Calculated properties

Cd₂OS in No. 62 by HSE06 -> calculated maximum bandgap in the neighbourhood of the Fermi energy 1.153 eV, calculated HOMO-LUMO energy gap ΔEHL 1.153 eV
W3ReS2Se6 in Pm, Ta substituting for W (site 2 of 3), 1 in 6 by r²SCAN+D3(BJ) -> electronic density of states near the Fermi level (within about 0.4 eV) 0.265 states/eV per atom
Y₄ZnC₂Bi in No. 187 by PBEsol -> atomic volume 21.1 Å3/atom
LaIrPtGa2 in Cmme, Zn substituting for Ga (5-fold site), 1 in 12 by HSE06 -> substitution energy E_sub 1.01 eV
YAu2In in P63/mmc, (10-10) surface, 12.2 Å film by r2SCAN (remark: doubtful) -> electronic density of states near the Fermi level (within about 0.2 eV) 0.512 states/eV per atom
Mo₂WS₅Te in No. 8 by vdW-DF-cx -> calculated lowest direct band-gap energy E_dir 1.476 eV
HfSeTe in No. 8, neutral selenium vacancy (site 3 of 3), calculated in a cell of 27 atoms by HISS -> electronic density of states near the Fermi level (within about 0.4 eV) 0.348 states/eV per atom
(1 1 0)-oriented thortveitite-type calcium pyroarsenate surface in No. 12, 16.6 Å thick film by PBEsol (remark: doubtful: the cells may differ in a second way, such as a distortion that only some of them made, so their differences needn't come from the stated change) -> EA 3.02 eV
(11-20)-oriented TaHfSi₂C₄ surface in No. 156, 6.5 Å thick film by HSE06 (remark: doubtful: it includes the strain energy of another functional's geometry) -> surface energy σ 1.70 J m⁻²
AgPt₂Mg₄ in No. 166, neutral silver vacancy, calculated in a cell of 28 atoms by r²SCAN+SOC -> electronic density of states near the Fermi level (within about 0.4 eV) 0.314 states/eV per atom
(1 1 0)-oriented Cu₈Co surface in No. 139, 10.6 Å thick film by PBEsol+DMFT -> highest long-lived on-site d-electron moment in the paramagnetic (PM) phase 1.125 Bohr magnetons, largest equal-time local magnetic moment of any d shell 1.630 Bohr magnetons, effective mass enhancement 2.550
Mg4NiCu2 in R-3m, neutral Mg-on-Ni antisite, 28-atom cell by PBEsol -> electronic density of states near the Fermi level (within about 0.4 eV) 0.361 states/eV per atom
MgZrAu6 in C2/m, Ti substituting for Zr, 1 in 4 by r2SCAN -> lattice constant a 9.108 Å, lattice constant b 4.186 Å, lattice constant c 8.317 Å, mean distance between the dopant and its 12 nearest neighbours 2.888 Å, ΔV/V (per-atom volumes) -0.987 %
HfMoS2TeSe in Imm2 by PET-MAD-S 1.6 (machine-learned potential) -> atomic volume 23.2 Å3/atom
Ru₂ZrBa₃O₉ in No. 194, molybdenum replacing ruthenium, site fraction 1/4 by r2SCAN (remark: doubtful: the cells may be in different spin or electronic states, so their differences needn't come from the stated change) -> electronic density of states near the Fermi level (within about 0.4 eV) 0.279 states/eV per atom
NiNb₂Si₂ in No. 12 by HSE06 -> calculated VBM–CBM gap 0.00 eV